First-principles data

Cu2ZnSnS4 in Aem2 was studied in DFT-r2SCAN, where its density ρ equals 4.548 g/cm3, its average nearest-neighbor distance equals 2.296 Å, its cell parameter a equals 7.683 Å, its unit cell dimension b equals 7.746 Å, its c lattice constant equals 10.78 Å and its avg. NN distance at the Zn site (4 neighbors) equals 2.359 Å. Experimentally, Cu2ZnSnS4 (tetragonal) has a density of 4.55 g/cm³ (calculated from X-ray cell).

Al4CO4 in Cmc21 (+2% biaxial strain in the (001) plane) was studied in DFT-HSE06, where its conduction-band effective mass equals 0.38 mₑ.

Within DFT-r2SCAN, orthorhombic LaTaO4 (+3% uniaxial strain along [100]) (remark: doubtful) is found to have an orientationally averaged effective hole mass (harmonic average) of 2.575 mₑ.

Mo4Ag in I4/m was studied in DFT-PBEsol, where its density of electronic states g(E) within roughly 0.2 eV on either side of the Fermi level equals 0.921 states/eV per atom, its G_Hill equals 69.61 GPa, its VRH-averaged elastic modulus E equals 190.1 GPa, its second-order elastic constant C11 equals 327.2 GPa, its second-order elastic constant C12 equals 168.1 GPa and its second-order elastic constant C13 equals 195.1 GPa.

Sr2HfTiO6 in P4/mmm (at 10 GPa) was studied in GW (G0W0@r²SCAN), where its strong-absorption edge at α = 10 × 10⁴ cm⁻¹ equals 5.143 eV, its reflectivity R(λ = 589 nm) equals 12.15 %, its n(589 nm) equals 2.070, its imaginary refractive index (589 nm) equals 0.000, its n(193 nm) equals 2.191 and its imaginary refractive index (193 nm) equals 1.176.

Hf2ZrSiC4 in P3m1 (P3m1 order with 40% unlike pairs) was studied in RPA@r²SCAN, where its energy relative to the P3m1 ordering with 20% unlike pairs equals 0.188 meV/atom.

V3Mo5 in Im-3m was studied in DFT-r2SCAN, where its volume per atom equals 15 Å^3/atom.

TaV5Rh2 in P-4m2 (-2% biaxial strain in the (001) plane) was studied in DFT-r2SCAN, where its volume per atom equals 14 Å^3/atom.

Within DFT-PBEsol, K2AlGaS4 in C2 is found to have a calculated Eg^dir of 3.154 eV.

Rh5Co in P-3m1 was studied in DFT-PBEsol (remark: doubtful), where its magneto-crystalline anisotropy energy per atom (positive values indicate an easy axis) equals 0.015 meV/atom.

Within SevenNet-l3i5 (machine-learned potential), PbPtN in P42/mmc is found to have a formation energy of 0.3 eV atom⁻¹.

Within BLYP+D3(BJ), BaP2O4H4 in Ccce (-1% uniaxial strain along [001]) (remark: doubtful: it relaxed to a cell whose proportions differ from the given one's by over 8%) is found to have an orientationally averaged effective hole mass (harmonic average) of 1.364 mₑ, a strain energy of 0.244 meV/atom and a tension-positive uniaxial stress of -0.605 GPa.